First-principles data

LAK ΔSCF on r2SCAN geometries run on amorphous InGaZnO₄ (a-InGaZnO₄), Zn atom (neighbours O at 1.98, 2.12, 2.14 and 2.20 Å; H at 1.64 Å; nearest metal Zn at 2.69 Å; 1.64 Å from the defect) at an O vacancy holding one H (charge -1; as H on metal; the missing O was bonded to 1 In, 1 Ga and 2 Zn; nearest metals Zn at 1.9 Å, Zn at 2.1 Å, In at 2.7 Å, Ga at 2.7 Å and Zn at 3.1 Å) (remark: not checked against measurements; a learned potential made the glass; metals trap two of the electrons, and in HSE06 such forms are almost never as stable as charge +1; without the cell's charged background, about 0.2 eV higher per unit of positive charge) finished: Zn 2p core-level binding energy shift relative to the Zn average in the defect-free film = 0.05 eV
r2SCAN+rVV10 run on EtSH adsorbed on α-cristobalite SiO2(101) with 4.9 single silanols per nm², molecularly adsorbed at 0.61 per nm² finished: shortest O-H···S hydrogen bond length, from surface H to acceptor S = 2.21 Å
RPBE-D3//r2SCAN+rVV10 run on SiH₄ adsorption on clean P4_2/mnm TiO₂(110), coverage 0.87 per nm², reacted: split into SiH3 (on O) and H (on O), 1 Si-H bond opened (remark: not checked against measurements; electrons probably enter the slab's conduction band, so it's sensitive to the cell and method; depends on the slab's thickness; other products may be lower) finished: reactive adsorption energy from the gas (negative if exothermic) = -1.26 eV
ωB97X-D3(BJ) run on homogeneous gas reaction in which Ru(CO)₃ oxidatively adds H₂O to afford RuH(OH)(CO)₃ finished: Hirshfeld charge at the Ru center of the product = 0.29 e
rev-vdW-DF2 run on surface reaction Al(C₂H₅)Cl₂* → Al(C₂H₅)Cl* + Cl* on the Al-terminated γ-TiAl(110) surface (remark: this method missed its lab check) finished: reaction barrier measured from the adsorbed reactant = 0.20 eV, transition-state energy referenced to the vapor-phase reactant = -1.60 eV
HSE06 hybrid DFT run on monoclinic hafnium oxide (space group P2₁/c, No. 14), Br_O center, oxygen site having 3 hafnium neighbours, mean distance 2.08 Å, excess of spin-up over spin-down worth 0 μB at charge +5 and 1 μB at charge +4 (remark: it has rearranged away from the named sites; one charge is never the lowest (negative U); an unsure charge correction; from an extrapolated curve; such values missed their lab check) finished: relaxation energy in charge state +5, from the equilibrium geometry of charge state +4 = 1.90 eV, Huang–Rhys factor S for relaxation in charge state +5 from the geometry of charge state +4 = 33
ωB97X-D3(BJ) run on gaseous Ni(OH)(Me-amd)⁺, quartet, cation of: (N,N'-dimethylacetamidinato)(hydroxo)nickel (remark: a ground state's spin is unsure) finished: E_ZPE = 3.894 eV
r2SCAN+rVV10 run on clean RuAl(110), Cl atom (bonded to Si, and to Ru of the surface) of intact adsorbed SiMe3Cl, adsorbate coverage of 1.00 per nm² (remark: at best metastable, as a reacted form is lower) finished: internuclear distance of the chlorine-silicon bond = 2.12 Å, d(Cl–Ru_surf) = 2.57 Å, z coordinate relative to the highest non-hydrogen atom of the slab without adsorbate = 2.7 Å
r2SCAN+rVV10 run on single Sb atom on freestanding 1H-phase MoS₂ monolayer with both S atoms removed from each of two neighbouring columns, at its final position after adsorption (remark: this method missed its lab check) finished: perpendicular distance from the mid-plane of the sheet = 2.11 Å
optB88-vdW//rev-vdW-DF2 run on CH₂CHC* → CHCHC* + H* on the Al-terminated Al₃Ta(110) surface (remark: not checked against measurements) finished: ΔE_rxn (species adsorbed separately) = 0.28 eV
ωB97M-V//ωB97X-D3(BJ) run on gaseous RhCp(CO) finished: spin-splitting energy E(S = 1) − E(S = 0) = 2.1 kJ mol⁻¹
transition-state theory on optB88-vdW//r2SCAN+rVV10 (no better than guessing on published processes) run on bare Mo(110) versus bare amorphous HfO2, initial uptake of MoCl5 after the inhibitor aniline (100 Pa; a full layer wherever it stays), p_precursor = 10 Pa (remark: r2SCAN+rVV10 missed its lab check on sticking probabilities; first steps on ideal surfaces, not a film's selectivity; one patch of a glass that a learned potential made; the limits are for a further step that takes 1 s or no time; this approach missed its lab check on selectivity; uptake on bare HfO2 may be too high) finished: lower limit of log10 of the uptake rate on Mo(110) over that on bare HfO2 (400 °C) = -1.4, upper limit of log10 of the uptake rate on Mo(110) over that on bare HfO2 (400 °C) = 0.0
optB88-vdW//rev-vdW-DF2 run on reaction Rh(Me-amd)(CO)* → Rh(CO)* + Me-amd* on Rh(111), Me-amd: N,N'-dimethylacetamidinate (remark: this method puts whole depositions too far uphill) finished: ΔE_rxn (species adsorbed separately) = 0.50 eV
LAK on r2SCAN geometries run on P63mc phase of ZnO incorporating 2.6×10²¹ Ti atoms per cm³ in place of 6.25% of its Zn atoms, periodic dopants in the neutral charge state, lattice vectors of the r2SCAN-relaxed undoped host, spin-orbit effects omitted (remark: not checked against measurements; dopant states pin the Fermi level, so the carrier count is an estimate) finished: energy shift of the top of the valence band on doping, with the cores of the host atoms lined up = -0.022 eV, VBM spectral weight = 73 %, proportion of the VBM wavefunction residing on Ti = 0.2 %, exchange splitting of the valence band maximum (minority minus majority spin) = 0.001 eV, doping-induced conduction band edge shift (aligned at the host cores) = 0.025 eV, remaining spectral weight at the bottom of the conduction band = 96 %
ωB97M-V//ωB97X-D3(BJ) run on gas-phase fragmentation of Ru(OAc) into atomic ruthenium and OAc (remark: not checked against measurements; an atom's spin-orbit lowering may be too small) finished: bond dissociation energy D_0 = 3.92 eV
r2SCAN meta-GGA run on α-alumina (space group R-3c, No. 167), Tiᵢ center finished: Bader charge of the Ti atom in charge state 0 = 0.32 e
optB88-vdW//rev-vdW-DF2 run on Al(CH₃CH(CH₂)CH₃)2(acac) on Al/Co-terminated CoAl(110), acac: acetylacetonate (remark: the same calculation in rev-vdW-DF2 missed its lab check) finished: adsorption energy ΔE_ads (exothermic negative) = -2.08 eV, E_f (vs. Al(s), CH₄(g), H₂O(g), H₂(g)) = 6.06 eV
ωB97M-V//ωB97X-D3(BJ) run on gaseous PtBr, name: platinum monobromide finished: contribution of platinum 5d atomic orbitals to the molecular orbital holding the excess electron in the relaxed anion = 57 %, contribution of platinum 6s atomic orbitals to the molecular orbital holding the excess electron in the relaxed anion = 39 %, contribution of bromine 4p atomic orbitals to the molecular orbital holding the excess electron in the relaxed anion = 4 %, excess-electron orbital RMS radius (optimised anion) = 1.5 Å
TASK run on O vacancy with added NH near the interface of amorphous Al2O3 on bixbyite In2O3(001), distance to interface 1: 0.0 Å, bixbyite In₂O₃ side (remark: one site in one model; shallow levels aren't counted) finished: thermodynamically stable charge state for all Fermi levels in the gap of bixbyite In₂O₃ = 0.00 e
LAK on r2SCAN geometries run on amorphous Ga-Zn oxide (Ga:Zn = 5:1), O atom (bonded to 3 Ga at 1.87 to 1.97 Å), defect-free, quenched sample 2 (remark: such values missed their lab check; a learned potential made the glass) finished: ¹⁷O quadrupole coupling C_Q (eQV_zz/h) = 5.98 MHz
HSE06 on r2SCAN geometries (VASP) run on Ge (space group Fd-3m), Ti on Ge's site at the intrinsic stacking fault on (111), charge 0 (remark: not checked against measurements) finished: segregation energy at the site closest to the fault plane (negative = bound) = -0.149 eV
HSE06 on r2SCAN+rVV10 geometries run on tetragonal (P42/nmc) HfO2 with Mn on 6.25% of the cation sites and compensating vacancies on 3.12% of the O sites, stress-free, one quasi-random Hf30Mn2O62 cell (remark: not checked against measurements; the tetragonal cell is distorted, and is tetragonal only on average) finished: highest occupied level relative to that of the polar Pca2_1 phase, aligned at the anions = -0.20 eV, CBM relative to the polar Pca21 phase's CBM, anion-aligned = 0.84 eV
r2SCAN-D4//ωB97X-D3(BJ) run on CHFBr → CFBr + H (gas phase) (remark: not checked against measurements) finished: bond dissociation energy D_0 = 3.39 eV
r2SCAN meta-GGA run on Mg occupying Ti sites at the (011) twin plane in C54 TiSi₂, solute coverage 3.53 nm⁻², axes a < b < c finished: minimum Mg–Si separation = 2.73 Å, minimum Mg–Ti separation = 3.14 Å, Bader charge of the Mg solute = 1.62 e, Δδ_n (normal expansion, relative to clean GB) = 0.09 Å
RPBE on rescaled rev-vdW-DF2 geometries run on P in place of one Ni atom 3.4 Å below the ferromagnetic Ni(100) surface (remark: the same calculation in rev-vdW-DF2 missed its lab check on pure metals) finished: energy to replace one nickel atom with phosphorus, referred to gaseous PH₃ less 3/2 H₂ and to ferromagnetic solid nickel = -0.68 eV, E_seg (vs. equivalent site 5.2 Å deep, negative when this site is preferred) = 0.03 eV
r2SCAN meta-GGA run on Al (space group Fm-3m), Co-O pair (Co on Al's site and interstitial O), 108-site supercell, 4.41 Å apart, sharing 1 host neighbour, O beside 4 Al (remark: not checked against measurements; too high if the lone guest has a lower state with a moment; may not be converged with the k-mesh) finished: binding energy (positive for attraction) = 0.011 eV
transition-state theory on rev-vdW-DF2//r2SCAN+rVV10 run on Si(100)-(2×1), with one H on each dimer atom, bis(cyclopentadienyl)ruthenium adsorbed, 1.18 nm² cell (remark: not checked against measurements) finished: E_a(molecular desorption, 250 °C) in the Arrhenius rate law = 0.42 eV, common logarithm of k_des in s⁻¹ for the molecularly adsorbed species leaving intact at 150 °C = 11.2, common logarithm of k_des in s⁻¹ for the molecularly adsorbed species leaving intact at 250 °C = 12.2, common logarithm of k_des in s⁻¹ for the molecularly adsorbed species leaving intact at 350 °C = 12.8
r2SCAN meta-GGA run on cubic GaPtLi₂ (space group F-43m, No. 216) (remark: not checked against measurements) finished: open-sheet share of the Fermi surface area = 80 %, contribution of closed hole sheets to the total Fermi surface area = 20 %
HSE06 + transition-state theory with r2SCAN prefactors run on V_O in amorphous In-Ga-Zn-O (In:Ga:Zn = 2:1:2 at. ratio), 161-atom supercell, sample 2 (remark: a learned potential made the glass; not checked against measurements) finished: log10 D (cm²/s) at 100 °C, E_F at the CBM, with trapping in charge state 0 = -19.8, log10 D (cm²/s) at 200 °C, E_F at the CBM, with trapping in charge state 0 = -15.9, log10 D (cm²/s) at 300 °C, E_F at the CBM, with trapping in charge state 0 = -13.3, log10 D (cm²/s) at 400 °C, E_F at the CBM, with trapping in charge state 0 = -11.6
CCSD(T)//ωB97M-V run on gas-phase reaction CoCl2(tmeda) + H2 → CoHCl(tmeda) + HCl, tmeda: tetramethylethylenediamine (remark: not checked against measurements; the saddle lies below the separated products; oxidative addition wasn't searched) finished: enthalpy of activation at 298 K (one step, relative to separated reactants) = 122.0 kJ mol⁻¹
DLPNO-CCSD(T)/CBS//B3LYP-D4 plus ωB97M-V/SMD solvation run on aqueous-phase scission of the silicon–oxygen bond in Si(OH)₃-OSiH₃ (a molecular model for SiO₂) by the HF₂⁻ ion, no further explicit waters, etchant at 1 mol/L, associative path (remark: this method missed its lab check; with so few waters the separated reactants lie too high, so the etchant seems too reactive) finished: overall free-energy barrier ΔG‡ (25 °C, largest climb from the reactants or any earlier minimum) = 35.8 kJ mol⁻¹, log10 of the pseudo-first-order Eyring rate constant per bond in s⁻¹ at 25 °C and 1 mol/L etchant = 6.5
rev-vdW-DF2 run on the reaction Mo(N(CH3)2)4* → Mo(CH3NCH2)(N(CH3)2)3* + H* on Mo(111) (remark: this method missed its lab check) finished: reaction barrier measured from the adsorbed reactant = 0.31 eV, transition-state energy referenced to the vapor-phase reactant = -3.27 eV